DFT results

[PBEsol] TlHSnF₆ (P1): GH = 4.02 GPa, Hill Young's modulus EH = 10.33 GPa, Poisson's ratio (Voigt–Reuss–Hill average) = 0.283, longitudinal sound speed in the polycrystalline material = 1.667 km/s, aggregate shear-wave velocity VS = 0.916 km/s
[PBEsol] Ba₃HfTi₂O₉ (P3̄m1): GH = 112.1 GPa, Hill Young's modulus EH = 277.5 GPa, second-order elastic constant C11 = 326.7 GPa, second-order elastic constant C12 = 102.2 GPa, second-order elastic constant C13 = 101.2 GPa, second-order elastic constant C33 = 325.3 GPa
[PET-OMat-S (machine-learned potential)] BaZnAg₃ (I4mm): GH = 12.10 GPa, Hill Young's modulus EH = 33.46 GPa, second-order elastic constant C11 = 70.58 GPa, second-order elastic constant C12 = 28.74 GPa, second-order elastic constant C13 = 41.72 GPa, second-order elastic constant C33 = 61.71 GPa
[Stillinger-Weber (force field)] ZnHg2SSe2 (Cmc21): GH = 24.26 GPa, Hill Young's modulus EH = 64.66 GPa, Poisson's ratio (Voigt–Reuss–Hill average) = 0.333, longitudinal sound speed in the polycrystalline material = 3.661 km/s, aggregate shear-wave velocity VS = 1.834 km/s, Debye temperature ΘD from the average sound velocity = 208.9 K
[PBEsol] BeZn₅S₃Te₃ (P3m1): GH = 29.52 GPa, Hill Young's modulus EH = 76.47 GPa, second-order elastic constant C11 = 103.1 GPa, second-order elastic constant C12 = 42.50 GPa, second-order elastic constant C13 = 34.76 GPa
[PBEsol] Mg₃Zn₃SnO₈ (C2/m): GH = 73.81 GPa, Hill Young's modulus EH = 188.6 GPa, Poisson's ratio (Voigt–Reuss–Hill average) = 0.278, longitudinal sound speed in the polycrystalline material = 6.650 km/s, aggregate shear-wave velocity VS = 3.690 km/s
[MACE-MPA-0 (machine-learned potential)] CrIr₅ (Cmmm): GH = 219.5 GPa, Hill Young's modulus EH = 551.9 GPa, Poisson's ratio (Voigt–Reuss–Hill average) = 0.257, longitudinal sound speed in the polycrystalline material = 5.820 km/s, aggregate shear-wave velocity VS = 3.329 km/s, Debye temperature ΘD from the average sound velocity = 455.2 K
[PET-OMat-S (machine-learned potential)] CsCuC₂ (P4/mmm): GH = 10.89 GPa, Hill Young's modulus EH = 28.99 GPa, second-order elastic constant C11 = 20.47 GPa, second-order elastic constant C12 = 19.23 GPa, second-order elastic constant C13 = 2.41 GPa, second-order elastic constant C33 = 257.2 GPa
[SevenNet-0 (machine-learned potential)] PbMoF₆ (R3̄): GH = 8.43 GPa, Hill Young's modulus EH = 18.88 GPa, second-order elastic constant C11 = 17.18 GPa, second-order elastic constant C12 = -3.97 GPa, second-order elastic constant C13 = 9.65 GPa, second-order elastic constant C33 = 29.37 GPa
[PBEsol] SrCa₂NAs (P4/mmm): GH = 50.08 GPa, Hill Young's modulus EH = 117.7 GPa, second-order elastic constant C11 = 140.8 GPa, second-order elastic constant C12 = 28.28 GPa, second-order elastic constant C13 = 17.08 GPa
[PET-OMAD-S (machine-learned potential)] Ca₂WSeO₈ (I4̄): GH = 36.84 GPa, Hill Young's modulus EH = 96.50 GPa, maximum zone-centre phonon frequency ω_max of the modelled cell = 902.2 1/cm, energy relative to the composition-weighted average of CaWO₄ and CaSeO₄ in their I41/a forms = -2.906 meV per atom, Poisson's ratio (Voigt–Reuss–Hill average) = 0.310, longitudinal sound speed in the polycrystalline material = 5.073 km/s
[PET-OMat-S (machine-learned potential)] MgPb₂HgTe₄ (Pm): GH = 7.33 GPa, Hill Young's modulus EH = 19.93 GPa, Poisson's ratio (Voigt–Reuss–Hill average) = 0.360, longitudinal sound speed in the polycrystalline material = 2.292 km/s, aggregate shear-wave velocity VS = 1.073 km/s, Debye temperature ΘD from the average sound velocity = 107.4 K